DFT results

nitrogen incorporated in place of oxygen in a low-density amorphous InGaZnO4 network (mass density 4.75 g/cm³) (O site, defect-free cell: d(O–Ga) = 1.88 Å, d(O–Zn) = 2.01 Å, d(O–In) = 2.26, 2.45 Å) was studied in HSE06 (relaxed in HSE06) (remark: a learned potential made the glass; not checked against measurements, and a related check on crystals missed; one site in one model), where its donor level (+1/0) below Ec equals 0.44 eV, its acceptor level (0/-1) below Ec equals 1.15 eV, its transition level (+1/-1) above Ev equals 1.84 eV, its donor level (+1/0) above Ev equals 2.19 eV and its acceptor level (0/-1) above Ev equals 1.48 eV.